Calculated properties

Compound, Symmetry, System, Theory, Theoretical largest gap near EF [eV], Theoretical gap between the highest occupied and lowest unoccupied levels [eV]
In₄PAs₃, Cmm2, "neutral P vacancy (VP), periodic cell with 32 atoms", PBE, 0.534, 0.000